Cd3 Hg1 Se4 in C2/m, No. 12
functional: r2SCAN+rVV10
net magnetic moment μ: 0.00 Bohr magnetons per atom

B2 Ni5 Si1 in I4/mcm, No. 140
functional: DFT (r2SCAN)
net magnetic moment μ: 0.00 Bohr magnetons per atom

P1 S1 in C2/m, No. 12
functional: HSE06+D3
net magnetic moment μ: 0.00 Bohr magnetons per atom

Cu3 Na3 P2 in P-3m1, No. 164
functional: r2SCAN+rVV10
net magnetic moment μ: 0.00 Bohr magnetons per atom

Au1 Co1 O2 in P63/mmc, No. 194
functional: r2SCAN+U
net magnetic moment μ: 0.00 Bohr magnetons per atom

Cu1 In1 Lu1 Zn1 in F-43m, No. 216
functional: DFT (r2SCAN)
net magnetic moment μ: 0.00 Bohr magnetons per atom

Ag1 O2 Y1 in R-3m, No. 166
functional: hybrid DFT (HSE06)
net magnetic moment μ: 0.00 Bohr magnetons per atom

In2GaAlO6 in Cm
functional: DFT (r2SCAN)
net magnetic moment μ: 0.00 Bohr magnetons per atom

B1 F5 Pb1 in Cm, No. 8
functional: DFT (r2SCAN)
net magnetic moment μ: 0.00 Bohr magnetons per atom

Zr3Al2 in P42/mnm
functional: DFT (r2SCAN)
remark: the magnetic order is undecided
net magnetic moment μ: 0.05 Bohr magnetons per atom

NiAs-type MnSe
functional: DFT (r2SCAN)
net magnetic moment μ: 0.00 Bohr magnetons per atom

Rb1 Se1 in P63/m, No. 176
functional: DFT (r2SCAN)
net magnetic moment μ: 0.00 Bohr magnetons per atom

Ca2CoH4 in I4/mmm
functional: DFT (r2SCAN)
net magnetic moment μ: 0.00 Bohr magnetons per atom

Bi1 K1 Na2 in Fm-3m, No. 225
functional: DFT (r2SCAN)
net magnetic moment μ: 0.00 Bohr magnetons per atom

Cd1 Hf1 Nb2 in Cmm2, No. 35
functional: r2SCAN+rVV10
net magnetic moment μ: 0.00 Bohr magnetons per atom

HoAu3 in Pmmn
functional: DFT (r2SCAN)
remark: 4f moments left out
net magnetic moment μ: 0.00 Bohr magnetons per atom

Ba3PbS4 in I4/mmm
functional: DFT (r2SCAN)
net magnetic moment μ: 0.00 Bohr magnetons per atom

K1 Pt2 in Fd-3m, No. 227
functional: DFT-PBE
net magnetic moment μ: 0.00 Bohr magnetons per atom

Hg3 S6 Sb2 in C2/m, No. 12
functional: r2SCAN+rVV10
net magnetic moment μ: 0.00 Bohr magnetons per atom

Al1 In1 N2 Ti4 in P-3m1, No. 164
functional: DFT (r2SCAN)
net magnetic moment μ: 0.00 Bohr magnetons per atom

In3Ga2Cl7 in R3
functional: optB86b-vdW
net magnetic moment μ: 0.00 Bohr magnetons per atom

Ga3 Nb2 Zn3 in R-3m, No. 166
functional: DFT (r2SCAN)
net magnetic moment μ: 0.00 Bohr magnetons per atom

Ac1 N3 Re1 in Pm-3m, No. 221
functional: r2SCAN+rVV10
net magnetic moment μ: 0.00 Bohr magnetons per atom

As1 Cl1 Sr2 in R-3m, No. 166
functional: r2SCAN+rVV10
net magnetic moment μ: 0.00 Bohr magnetons per atom